r²SCAN+rVV10 gives the reaction O-H* + Ti(NMe2)4 → O-Ti(NMe2)3* + HNMe2 (first ligand exchange) on OH/H-terminated Si(100)-(2×1) (one of each per dimer, all OH on the same side of the dimer row) (1.18 nm² surface cell) a Ti–O interatomic distance for the new bond in the product structure of 1.82 Å.